Formula	System	Functional	Remark	Ru-C separation at the saddle point for the dissociating bond [Å]	TS imaginary mode frequency with a frozen slab (absolute value) [cm-1]	Bader charge on the adsorbate in the transition state (net) [e]	Zero-point energy correction to the forward activation energy [eV]
reaction Ru(dmpd)* → Ru* + dmpd* on Ru(10-15)	dmpd: 2,4-dimethylpentadienyl	rev-vdW-DF2	an earlier saddle may be higher	2.69	36	-0.42	-0.02